| compound | symmetry | theory | result |
|---|---|---|---|
| Ta2Nb3Ru | Cmmm | r²SCAN | mean Bader basin volume (Ta) 17.9 Å³; mean Bader basin volume (Nb) 15.8 Å³; mean Bader basin volume (Ru) 19.8 Å³ |
| Ba₂BiCuS₅ | Cmc2₁ | r2SCAN+rVV10 | mean Bader basin volume (Ba) 25.5 Å³; mean Bader basin volume (Bi) 22.5 Å³; mean Bader basin volume (Cu) 13.1 Å³; mean Bader basin volume (S) 29.5 Å³ |